DFT results

With r2SCAN on r2SCAN+rVV10 geometries, we obtain for one He atom in amorphous Ga2O3 (at one cell's lowest site, centred 2.44 Å from the nearest atom of the undisturbed glass, closest contact He to Ga 2.46 Å) (remark: not checked against measurements; a learned potential made the glass) a solution energy (relative to the free gas, negative if bound) of 0.30 eV.

Calculations on a C atom (in C8H10O2Ru; bonded to 2 H, C and Ru; one of 2 alike) of the adsorbed product of the step Ru(dmbd)(CO)3 → Ru(dmbd)(CO)2* + CO* (dmbd = 2,3-dimethylbutadiene) on pristine Ru(0001) (θ = 0.99 nm⁻²) with r2SCAN on r2SCAN+rVV10 geometries (remark: the product may have lower forms) yield a ground-state Bader charge of C of -0.11 e and a max–min spread in initial-state C 1s chemical shifts among like atoms of 0.07 eV.

Calculations on a Zn atom (with a share of the trapped electrons; neighbours O at 1.91, 1.92, 1.97 and 2.17 Å; nearest metal Zn at 2.74 Å; 2.82 Å from the defect) at an O vacancy (charge 0; the missing O was bonded to 4 Zn; nearest metals Zn at 1.5 Å, Zn at 1.8 Å, Zn at 1.9 Å, Zn at 2.8 Å and Zn at 3.3 Å) in amorphous 1:1:4 indium-gallium-zinc oxide with LAK ΔSCF on r2SCAN geometries (remark: not checked against measurements; a learned potential made the glass) yield a ΔE_B(Zn 2p) with respect to the pristine-film Zn average of 0.18 eV.

With ωB97M-V//ωB97X-D3(BJ), we obtain for gaseous CMe2 (name: dimethylcarbon) (remark: a ground state's spin is unsure) a C 2p character of the orbital vacated on vertical ionization of 68 %, a C 2s character of the orbital vacated on vertical ionization of 16 %, a H 1s character of the orbital vacated on vertical ionization of 14 % and a r.m.s. radius of the orbital that loses an electron on vertical ionisation of 1.4 Å.

Calculations on an In atom (bonded to 6 O; to 5 O without the defect; 3.38 Å from the defect) at an O vacancy (charge +2; the missing O was bonded to 4 In; nearest metals In at 1.8 Å, In at 2.3 Å, In at 2.7 Å, In at 2.7 Å and In at 3.4 Å) in amorphous indium zinc oxide with an atomic In:Zn ratio of 1:1 with LAK on r2SCAN geometries (remark: such values missed their lab check, which had only other elements; a learned potential made the glass; the structure isn't a minimum in HSE06; includes a lasting rearrangement of the glass) yield a ¹¹⁵In NQCC (C_Q) of -260 MHz.

Calculations on the acid dissociation [AsCl(OH)2] ⇌ [AsOCl(OH)]⁻ + H⁺ in water with ωB97M-V/C-PCM//B3LYP-D4 with no outer waters and a literature proton hydration energy (remark: the same calculation in ωB97M-V/SMD missed its lab check) yield a −log₁₀ K_a (T = 25 °C) of 6.7.

With PBEsol ΔSCF on r2SCAN geometries, we obtain for the V(C) defect in 4H-carborundum (4H polytype, charge -2, on the C site with 4 Si at 1.89 Å, atom: Si with 3 C at 2.14 to 2.16 Å and 3 Si at 2.46 to 2.47 Å, 1.2 Å from the defect) (remark: such values missed their lab check; the frozen core may make Si's shifts 10 to 20% too large) a Si 2p core-level shift relative to the same site in the perfect crystal of -1.35 eV and a Si 2p XPS chemical shift vs. the mean of all silicon sites in the defect-free crystal of -1.32 eV.

With HSE, we obtain for a vacancy of Hf next to a vacancy of O in monoclinic HfO2 (P21/c) (charge -1, spin 1/2, on the O site with 3 Hf at a mean 2.08 Å, about C1 symmetry, nucleus: O with 3 Hf at 2.05 to 2.15 Å, 2.59 Å from the atom with the most spin) (remark: this charge is never the stable one) a l = 1 component of the spin population in the atom's PAW sphere of 0.037 electrons.

Calculations on the Re(Mg) defect in magnesium aluminium oxide spinel with DD-RSH-CAM (remark: this charge state isn't settled) yield a shortest Re–O separation, defect charge +5 of 1.70 Å, an off-center distance of the Re dopant, charge state +5 of 0.41 Å, a shortest Re–O separation, defect charge +4 of 1.71 Å, an off-center distance of the Re dopant, charge state +4 of 0.41 Å, a shortest Re–O separation, defect charge +3 of 1.82 Å and an off-center distance of the Re dopant, charge state +3 of 0.00 Å.

Calculations on an O vacancy holding one H in amorphous In-Ga-Zn oxide (In:Ga:Zn = 10:1:1) (18 sampled sites that can trap electrons, Fermi level at the conduction band minimum) with DD-PBE0 (remark: a learned potential made the glass; not checked against measurements) yield a fraction of sites where charge state +1 has the lowest formation energy of 100 %.

Calculations on the surface reaction CH3CH2I_ads → CH3CHI_ads + H_ads on single-crystal Rh(111) with RPBE//rev-vdW-DF2 (remark: not checked against measurements) yield a reaction energy with each species adsorbed separately of 1.75 eV.

Calculations on V_O + Cl near the interface of a-SiO2 on a-InGaZnO4 (distance from interface 2 into the amorphous InGaZnO4: 1.2 Å) with r²SCAN (remark: one site in one model; includes a wider rearrangement of the stack; a lower structure may be missing; not checked against measurements) yield a ΔE of the passivation reaction with Cl2 molecules as reference, E_F = midgap of a-InGaZnO4 (ΔE < 0 exothermic) of -2.04 eV and a reaction energy for passivating the defect with HCl and liberating 1/2 H2, Fermi level at the middle of the amorphous InGaZnO4 band gap (exothermic negative) of -1.07 eV.

Calculations on a surface Zn atom (bonded to 3 O, and to N of the adsorbate; 1.7 Å below the adsorbate-free surface's top heavy atom) beside intact adsorbed aniline on clean a-InGaZnO4 slab (θ = 0.86 nm⁻²) with r2SCAN+rVV10 (remark: one small patch, and a learned potential made the glass) yield a length of the shortest zinc–oxygen bond of 1.90 Å, a longest Zn–O bond length of 2.02 Å and a zinc–nitrogen bond distance to the adsorbate of 2.08 Å.

Calculations on the gas-phase fragmentation of precursor ion As(NCO)3⁺ to product ion As(NCO)2⁺ and neutral NCO with ωB97M-V//ωB97X-D3(BJ) (remark: not checked against measurements) yield a dissociation energy at 0 K of 1.34 eV.

With ωB97M-V//ωB97X-D3(BJ), we obtain for the gas-phase dissociation LaH2(NH2)⁺ (rearranged) → LaH2 + NH2⁺ (remark: not checked against measurements) a dissociation energy at 0 K of 8.87 eV.

With RPBE//r2SCAN+rVV10, we obtain for the reaction O-H* + HfCl4 → O-HfCl3* + HCl (first ligand exchange) on α-cristobalite SiO2(101) with 2.4 OSiMe3 and 2.4 OH per nm² (surface cell area 1.63 nm²) (remark: not checked against measurements) an adsorption energy prior to reaction, negative for binding of 1.27 eV, an energy of reaction between isolated reactants and isolated products of 1.40 eV, a product-complex energy relative to the separated reactants (products adsorbed, not yet desorbed) of 1.75 eV and an energy of desorption of the gaseous product of -0.35 eV.

Calculations on dissociative electron ionisation of an isolated SiBrI2 molecule into SiBrI⁺, atomic iodine and 2 outgoing electrons with PBE0-D3(BJ)//ωB97X-D3(BJ) (remark: not checked against measurements) yield a thermochemical onset at 0 K of 10.54 eV.

With LAK on r2SCAN geometries, we obtain for an O atom (bonded to 4 In at 2.06 to 2.36 Å) in amorphous indium zinc oxide with an atomic In:Zn ratio of 5:1 (defect-free, melt-quenched sample 2) (remark: such values missed their lab check; a learned potential made the glass) a ¹⁷O quadrupole coupling constant (C_Q) of -2.20 MHz.

Calculations on a Ga atom (with a share of the trapped electrons; neighbours O at 1.87, 1.87, 2.16 and 2.34 Å; nearest metal Ga at 2.68 Å; 1.59 Å from the defect) at an O vacancy (charge 0; the missing O was bonded to 2 Ga and 1 Zn; nearest metals Ga at 1.6 Å, Ga at 1.6 Å, Zn at 2.4 Å, Zn at 3.2 Å and Zn at 3.6 Å) in amorphous 1:1:2 indium-gallium-zinc oxide with r2SCAN ΔSCF (remark: not checked against measurements; a learned potential made the glass) yield a ΔE_B(Ga 2p) with respect to the pristine-film Ga average of -0.15 eV.

Calculations on OH⁻ formation via Be atom loss upon electron attachment to gas-phase Be(OH) with B2GP-PLYP-D3(BJ)//ωB97X-D3(BJ) (remark: not checked against measurements) yield a thermochemical onset at 0 K of 2.92 eV.

Calculations on the second intermediate in the aqueous cleavage of the Si-Si bond of SiHF-Si on an edge of a ten-atom cage cut from silicon and capped with H, as on a (100) face (a cluster model of silicon) by water (3 further explicit waters, in pure water, associative path; at this point: with the bond broken and a new group on the center) with ωB97M-V/SMD//B3LYP-D4 yield an IAO charge on the central Si atom of 1.30 e, an intrinsic atomic orbital (IAO) charge of the departing silicon of -0.38 e and a WBI(Si–O, new bond) of 0.77.

With r2SCAN-D4//ωB97X-D3(BJ), we obtain for the polar dissociation of an isolated Te(SiH3)Cl molecule to Te(SiH3)⁺ and Cl⁻ by electron impact (remark: not checked against measurements) a thermochemical onset at 0 K of 7.46 eV.

With B2GP-PLYP-D3(BJ)//ωB97X-D3(BJ), we obtain for the EI fragmentation RhH(PF3)2 + e⁻ → [PF3]⁺ + RhH(PF3) + 2e⁻ (gas phase) (remark: not checked against measurements) a thermochemical onset at 0 K of 12.87 eV.

Calculations on TiO2 (anatase, 16 f.u.) with Ti partially replaced by 1 Be and 2 Ta (lowest-energy configuration found, relaxed to zero stress, space group P1, parent anatase axes with a ≤ b, single domain at 0 K and constant strain) with GGA-PBEsol (remark: the same calculation in r2SCAN+rVV10 missed its lab check; the cell is polar, so this may be a frozen ferroelectric's response) yield an average static dielectric constant of 50.0, an ε_s along a of 56.6, a b-axis static dielectric constant of 67.6 and a static dielectric constant along c of 25.8.

With r2SCAN+rVV10, we obtain for the etch step (*Ge)3Ge(OH) + HF(g) → (*Ge)2GeF(OH) + *GeH (HF breaking the Ge-Ge back bond) on slab of Ge(111) whose top-layer atoms are each capped with one H (1.25 nm² supercell) (remark: this method missed its lab check on barriers) an activation energy from the adsorbed state of 2.12 eV and a reverse activation energy of 1.28 eV.

With r2SCAN ΔSCF on r2SCAN+rVV10 geometries, we obtain for a C atom (in C6H18HfN3; bonded to 3 H and N; C-N 1.48 Å; one of 5 alike) of the adsorbed product of the step Hf(NMe2)4 → Hf(NMe2)3* + NMe2* on bare AlN(10-10) (coverage 1.08 per nm²) (remark: not checked against measurements; the product may have lower forms) a C 1s binding energy shift relative to C bonded to 3 H and one N in gas-phase TDMAH of -0.13 eV, an initial-state C 1s binding energy shift (vs. C bound to 3 H and N in gaseous TDMAH) of 1.16 eV and a final-state contribution to the C 1s binding energy shift relative to C bonded to 3 H and N in gas-phase Hf(NMe2)4 of -1.29 eV.

With B2GP-PLYP-D3(BJ)//ωB97X-D3(BJ), we obtain for the gas-phase dissociation MoOF4 → MoOF3 + F (remark: not checked against measurements) a bond dissociation energy at 0 K of 4.45 eV.

With PBE0-D3(BJ)//ωB97X-D3(BJ), we obtain for the polar dissociation of an isolated SeO2 molecule to SeO⁺ and O⁻ by electron impact (remark: not checked against measurements) a thermochemical onset at 0 K of 12.67 eV.

Calculations on gas-phase ligand exchange between IrCl(CO)3 and Al(CH3)3 to form Ir(CH3)(CO)3 and Al(CH3)2Cl with PW6B95-D3(BJ) on a saddle from the learned potential OrbMol-v2 (remark: not checked against measurements; DFT didn't confirm this saddle) yield a singlet transition-state energy without ZPE relative to the free reactants of -34.0 kJ mol⁻¹.

Calculations on GaSe monolayer, free-standing, with one top-side Se point vacancy and one Co atom (landing site when arriving from above, periodic 63-atom sheet) with HSE06+rVV10 on r2SCAN+rVV10 geometries yield an ε_HOMO relative to E_vac on the atom's side of -6.01 eV and a lowest unoccupied eigenvalue aligned to the electrostatic vacuum potential on the atom's side of -3.79 eV.

Calculations on a Ga atom (with a share of the trapped electrons; neighbours O at 1.86, 1.91, 2.05 and 2.08 Å; nearest metal Zn at 2.35 Å; 1.82 Å from the defect) at an O vacancy (charge 0; the missing O was bonded to 1 Ga and 2 Zn; nearest metals Zn at 1.3 Å, Ga at 1.8 Å, Zn at 2.8 Å, Ga at 3.0 Å and Zn at 3.1 Å) in amorphous gallium zinc oxide with an atomic Ga:Zn ratio of 2:1 with HSE06 on r2SCAN geometries (remark: such values missed their lab check; a learned potential made the glass; includes a lasting rearrangement of the glass; the sign means little, as η is near 1) yield a quadrupole interaction constant C_Q of the ⁷¹Ga nucleus of -16.2 MHz and an electric field gradient asymmetry parameter of 0.92.

With HSE, we obtain for LaCu2Ge2 (I4/mmm, #139) (r²SCAN geometry) a (ρ₀λ)_a, constant mean free path of 17.2 ×10⁻¹⁶ Ω m², a c-axis ρ₀λ figure of merit in the constant-mean-free-path approximation of 13.3 ×10⁻¹⁶ Ω m² and a resistivity-mean free path product ρλ in the constant-λ approximation (from the orientationally averaged conductivity) of 15.7 ×10⁻¹⁶ Ω m².